Mg2ScNbO6 (No. 123) / PBE (remark: doubtful) / directional harmonic mean hole mass ⟨1/m_h*⟩⁻¹: 1.825 m_0
boron antimonide, sheet, biaxial in-plane strain ε = +1% / PBE / ionization potential: 4.66 eV
LiCo3O6 (C2/m), +2% biaxial strain in the (001) plane / PBE / total magnetic moment per atom: 0.20 Bohr magnetons per atom
TiPt3S6Se2 (No. 156) / PBEsol (remark: doubtful: it includes the strain energy of another functional's geometry) / enthalpy of formation: -0.66 eV per atom
ScCu2InO4 (No. 164), -3% biaxial (0001) strain at constant perpendicular cell length / PBE / average in-plane stress (tensile positive): -8.513 GPa
Mg7SeTe6 (R-3m) / PBE / CBM effective mass: 0.22 m_0
zincite (zinc oxide), (0001) plane strained biaxially by +0.75% / SevenNet-0 (machine-learned potential) / strain-induced change in total energy: 0.906 meV/atom / average in-plane stress (tensile positive): 1.552 GPa
CsScMo2O8 (P-3m1), -1% uniaxial strain along [1-100] / r2SCAN / strain-induced change in total energy: 0.410 meV/atom / uniaxial normal stress (compression negative): -0.644 GPa
Cs2Pb2Cl3Br3 (P-4m2), at 2 GPa / PBEsol / atomic volume: 35.4 Å3/atom
ScTaO4 (Cmmm) / PBEsol (remark: doubtful) / CBM effective mass: 0.83 m_0
ScPb2NbO6 (No. 123) / optB86b-vdW (remark: doubtful) / CBM effective mass: 0.43 m_0
Nd2MnO4 (No. 139) / r2SCAN (remark: doubtful: it includes the strain energy of another functional's geometry) / enthalpy of formation: -2.97 eV per atom